Simulation summary

Task: estimate the PBEsol result for the (010) surface of MnP-type PtGe (space group Pnma) (3.7 Å film).
Answer: density of states within about 0.4 eV of the Fermi energy 0.344 states/eV per atom

Q: What does r2SCAN give for a substitutional titanium impurity at the tin site in Mg2SnSiO6 (space group R3) (site fraction 1/4)?
A: The length of lattice vector a is 5.001 Å, the c-axis length is 13.62 Å, the average distance from the impurity site to the 6 nearest atoms is 1.978 Å and the volumetric strain based on volume per atom is -1.198 %.

Task: estimate the PBEsol result for La4Hf2ZrO12 (space group R-3).
Answer: ΔH_mix relative to La4Zr3O12 (R-3) and La4Hf3O12 (R-3) 1.777 meV per atom and directional harmonic mean hole mass ⟨1/m_h*⟩⁻¹ 1.099 m_e

Q: What does PBEsol give for a neutral silicon vacancy defect in CsCl-type SiRu (space group Pm-3m) (supercell size: 32 atoms)?
A: The density of states within about 0.4 eV of the Fermi energy is 0.277 states/eV per atom.

Experimentally, MoSi2 (I4/mmm) has a work function of 4.73 eV.
Q: What does PW91 give for hexagonal MoSi2(0001) (slab thickness = 11.0 Å)?
A: The work function is 4.2 eV.

Task: estimate the LDA result for a (001) film of YN (about 15 Å thick).
Answer: electron affinity 3.5 eV

Q: What does EAM (force field) give for PtCoCuNi5 (space group I212121)?
A: The cell volume per atom is 11 Å3/atom.

Task: estimate the PW91 result for a neutral nitrogen interstitial in fcc Cu (supercell size: 27 atoms).
Answer: density of states within about 0.4 eV of the Fermi energy 0.297 states/eV per atom